DFT results

Cs3MnF7 in P4/mbm, K substituting for Cs (10-fold site), 1 in 12 by HSE06 -> calculated widest gap near the Fermi level 4.220 eV, calculated gap between filled and empty levels 4.220 eV, net spin moment of the cell 12 μB, largest spin moment on one atom 2.661 μB
Ir2As2TeSe in P21 by PBEsol -> hole mass (harmonic mean over directions) 0.374 m_e, shear modulus (Hill average) 99.11 GPa, Young's modulus (Hill average) 247.7 GPa, highest zone-centre vibration of the computed cell 266.7 cm⁻¹, median energy of the optical transitions 3.462 eV, energy of mixing from IrAsTe and IrAsSe in the P213 structure 26.27 meV/atom
Ca2Au4Ga3Sn in P-4m2, neutral Au vacancy (V_Au) (site 2 of 3), 30-atom cell, from the pure elements by AM05 (remark: doubtful: it includes the strain energy of another functional's geometry) -> formation energy 1.13 eV
Y2Sc3In3N8 in Cmm2, neutral N vacancy (V_N) (next to 1 In, 3 Sc and 2 Y), 32-atom cell, from the pure elements by GAM (remark: doubtful: it includes the strain energy of another functional's geometry) -> formation energy 2.19 eV